First-principles data

Task: estimate the r2SCAN+rVV10 result for a sheet of Hf3ZrS2Se4Te2.
Answer: ionization potential 5.3 eV